With r²SCAN, we obtain for Cu2Mn(116) surface [I4/mmm] a surface energy of 1.79 J/m².